Computed values

Calculations on a Re(Hf) center in orthorhombic-II HfO2 (1 in 8) with optB86b-vdW yield a net spin magnetic moment per cell of 3.001 μB and a maximum local spin moment of 2.335 μB. Calculations on a P(O) center (site 1 of 2) in PuNa5O6 (space group C2/m, no. 12) (1 in 18) with DFT-PBEsol yield a net spin magnetic moment per cell of 4 μB and a maximum local spin moment of 1.172 μB. With DFT (LDA), we obtain for a Na(Sr) center in Y2SrO4 (space group Cmcm, no. 63) (25% Na) (remark: doubtful: the moment doesn't fit the electron count, so bands are partly filled on this k-mesh) a net spin magnetic moment per cell of 0.785 μB and a maximum local spin moment of 0.075 μB. Calculations on a H(O) center in ZrSiO4 (space group I41/amd, no. 141) (1 in 24) with DFT-r2SCAN yield a net spin magnetic moment per cell of 1 μB and a maximum local spin moment of 0.219 μB. Calculations on a neutral Vac(V) center in V2MnBaK2O8 (space group P-3m1, no. 164) (28-atom cell) with DFT-PBEsol yield a net spin magnetic moment per cell of 5 μB. With DFT (LDA), we obtain for a W(Nb) center in NbSe2Cl2 (space group P-1, no. 2) (1 in 6) (remark: doubtful: the moment doesn't fit the electron count, so bands are partly filled on this k-mesh) a net spin magnetic moment per cell of 0.700 μB and a maximum local spin moment of 0.164 μB. With optPBE-vdW, we obtain for a S(Br) center (site 1 of 2) in PdTl2FBr3 (space group Amm2, no. 38) (1 in 12) (remark: doubtful: the moment doesn't fit the electron count, so bands are partly filled on this k-mesh) a net spin magnetic moment per cell of 0.630 μB and a maximum local spin moment of 0.214 μB. With DFT-r2SCAN, we obtain for a Sb(As) center in Co2CuAs2O8 (space group P-1, no. 2) (1 in 8) (remark: doubtful) a net spin magnetic moment per cell of 28 μB.